Simulation summary

r²SCAN gives Co2Mn2NiPdPt2 [No. 12] a mean distance from the Co site to its 12 nearest neighbours of 2.679 Å.

PBEsol+DMFT predicts that D022 Pt3V (uniaxial strain ε = -1% along [001]) has a calculated band gap of 0.0 eV.